compound & space group & system & method & remark & phonon frequency at 50% cumulative lattice thermal conductivity [THz] & phonon mean-free-path threshold below which 50% of heat conduction occurs [nm] \\
\hline
wurtzite ZnO & P6_3mc & boron substituting for oxygen, charge state +3, off-site B (interstitial–vacancy-like), free-carrier scattering neglected, defect concentration 1×10²⁰ cm⁻³, 300 K, RTA & r²SCAN + T-matrix and Boltzmann transport & this method missed its lab check on dopants that give free carriers; the defect's scattering is probably a little low & 1.7 & 46 \\